CsMgSbBr6 [P312] / r2SCAN+D3(BJ) (remark: without LO-TO splitting) / highest Γ-point phonon frequency: 250 1/cm
ordered Mg0.2Zn0.8Se [I-4m2, No. 119] / HSE06 (remark: without LO-TO splitting) / highest Γ-point phonon frequency: 336 1/cm
BaAs3 [C2/m], +1.6% biaxial strain in the (001) plane, other dimensions held / PET-OMAD-S (machine-learned potential) (remark: without LO-TO splitting) / highest Γ-point phonon frequency: 235 1/cm
irarsite (IrAsS) [P2_13, No. 198] / r²SCAN (remark: without LO-TO splitting) / highest Γ-point phonon frequency: 393 1/cm
ordered Zr0.75Ti0.25Se0.5Te1.5 [P2/m, No. 10], -1% (001) biaxial strain / r2SCAN+D3(BJ) (remark: without LO-TO splitting) / highest Γ-point phonon frequency: 249 1/cm
NaHf2N3 [P-3m1, No. 164], +1% (0001) biaxial strain / BLYP (remark: without LO-TO splitting) / highest Γ-point phonon frequency: 606 1/cm
BaHfV2O8 [P-3m1] / r²SCAN (remark: without LO-TO splitting) / highest Γ-point phonon frequency: 989 1/cm
NaNbTe2 [P-6m2, No. 187] / PBEsol (remark: without LO-TO splitting) / highest Γ-point phonon frequency: 266 1/cm
Ga4Al2As3P3 [P3m1, No. 156] / PET-OMAD-S (machine-learned potential) (remark: without LO-TO splitting) / highest Γ-point phonon frequency: 427 1/cm
CaAu2Sn2 [I4/mmm, No. 139] / PET-OMat-S (machine-learned potential) (remark: without LO-TO splitting) / highest Γ-point phonon frequency: 174 1/cm
Y3NO3 [R-3m, No. 166] / r²SCAN (remark: without LO-TO splitting) / highest Γ-point phonon frequency: 655 1/cm
CsCdBi [P4/nmm, No. 129], [100], [001] shear strain component = +1.8% / PBEsol (remark: without LO-TO splitting) / highest Γ-point phonon frequency: 121 1/cm
Na2HgBr2I2 [P1, No. 1] / PET-OMat-S (machine-learned potential) (remark: without LO-TO splitting) / highest Γ-point phonon frequency: 170 1/cm
ordered AlP0.5As0.375Sb0.125 [P3m1, No. 156] / SevenNet-0 (machine-learned potential) (remark: without LO-TO splitting) / highest Γ-point phonon frequency: 412 1/cm
Al2CO [R-3m, No. 166], +2% (11-20) biaxial strain / PBEsol (remark: without LO-TO splitting) / highest Γ-point phonon frequency: 726 1/cm
Y2Se3 [R-3c, No. 167] / r²SCAN (remark: without LO-TO splitting) / highest Γ-point phonon frequency: 202 1/cm
NaAg4Cl5 [I4/mmm, No. 139], under uniaxial strain of -0.75% in the [001] direction / PBEsol (remark: without LO-TO splitting) / highest Γ-point phonon frequency: 201 1/cm
AlGaSb2O8 [P2], +1% biaxial strain in the (001) plane, other dimensions held / PBEsol (remark: without LO-TO splitting) / highest Γ-point phonon frequency: 738 1/cm
SrTa2O6 [P4/mmm] / HSE06 (remark: without LO-TO splitting) / highest Γ-point phonon frequency: 915 1/cm
RbNaMg2P2 [P4mm], on the lattice of KNaMg2P2 / PBEsol (remark: without LO-TO splitting) / highest Γ-point phonon frequency: 351 1/cm
ZrTa3Si4Te4 [I4mm, No. 107], +2.4% (001) biaxial strain / rVV10 (remark: without LO-TO splitting) / highest Γ-point phonon frequency: 360 1/cm
BaLuO6Cl [P312] / WC (remark: without LO-TO splitting) / highest Γ-point phonon frequency: 638 1/cm
cubic CaFeO3, fixed SrFeO3 cell / PBEsol (remark: without LO-TO splitting) / highest Γ-point phonon frequency: 543 1/cm
MgY3O [Pm-3m] / PET-OMAD-S (machine-learned potential) (remark: without LO-TO splitting) / highest Γ-point phonon frequency: 395 1/cm